Computed values

clean monoclinic ZrO2(001), ordered monolayer of the sulfonic acid C8H18O3S (R-SO3H → RSO3* + H*, R = octyl, H* on a surface anion), 3.73 molecules/nm², 1 per cell by rev-vdW-DF2 (remark: this kind of calculation missed its lab check; such changes were mostly too negative; the surface may rebuild to a lower form) => coating-induced vacuum level shift without band bending -0.97 eV
pristine (111) facet of Pt, ordered monolayer of the sulfonic acid C12H26O3S (R-SO3H → RSO3* + ½ H2, R = dodecyl), 4.28 molecules/nm², 2 per cell by optB88-vdW on rev-vdW-DF2 geometries (remark: this kind of calculation missed its lab check; such changes were mostly too negative; noisy by about 0.05 eV; includes a rearrangement of the surface) => work function difference (coated minus uncoated) -2.67 eV
pristine (0001) facet of Co, ordered monolayer of the thiol C12H26S (R-SH → RS* + ½ H2, R = dodecyl), 3.81 molecules/nm², 1 per cell by rev-vdW-DF2 (remark: this kind of calculation missed its lab check; such changes were mostly too negative) => work function difference (coated minus uncoated) -1.79 eV
bare RuAl(110) surface, ordered monolayer of the thiol C4H10S (R-SH → RS* + ½ H2, R = butyl), 5.32 molecules/nm², 2 per cell by optB88-vdW on rev-vdW-DF2 geometries (remark: this kind of calculation missed its lab check; r2SCAN+rVV10's magnetism here may be an artefact; such changes were mostly too negative; noisy by about 0.05 eV) => work function difference (coated minus uncoated) -1.37 eV